Calculations on Ca4AlAs (space group P4/mmm) with HSE06 yield a N(E) within ~0.2 eV of EF of 0.281 states/eV per atom.
With HSE12+SOC, we obtain for HfPtNiZn (space group F-43m) (ε_biax = +2% in the (111) plane, all other strains zero) a N(E) within ~0.2 eV of EF of 0.423 states/eV per atom, a mean Fermi speed of 6.669 10⁵ m/s, an E(ε) − E(0) of 14.30 meV per atom and an average of the two in-plane principal stresses (tension taken as positive) of 7.204 GPa.
Calculations on WAs2 (space group C2/m) (biaxial ε∥ = -0.5%, (001) plane) with optB86b-vdW yield a N(E) within ~0.2 eV of EF of 0.372 states/eV per atom.
With LDA, we obtain for Hf2TaNbC4 (space group Pmm2) a N(E) within ~0.2 eV of EF of 0.287 states/eV per atom.
With r2SCAN+D3(BJ)+SOC, we obtain for W5Ag (space group Cmmm) (-1% biaxial strain in the (001) plane) a N(E) within ~0.2 eV of EF of 0.649 states/eV per atom, an E(ε) − E(0) of 4.737 meV per atom and an average of the two in-plane principal stresses (tension taken as positive) of -5.071 GPa.
With HSE06, we obtain for In5N4P (space group R3m) a N(E) within ~0.2 eV of EF of 0.059 states/eV per atom.
Calculations on HfIrSn (space group F-43m) with LDA yield a N(E) within ~0.2 eV of EF of 1.350 states/eV per atom, a mean Fermi speed of 2.559 10⁵ m/s, a shear modulus (VRH average) of 48.96 GPa, a Hill-averaged Young's modulus of 134.6 GPa, a single-crystal elastic constant C11 of 253.5 GPa and a single-crystal elastic constant C12 of 142.5 GPa.
Calculations on Ca2FeO3 (space group Immm) (lattice fixed to that of Sr2FeO3) with optB86b-vdW yield a N(E) within ~0.2 eV of EF of 0.468 states/eV per atom, a spin polarization near the Fermi level of -77.69 % and a maximum local spin moment of 2.409 μ_B.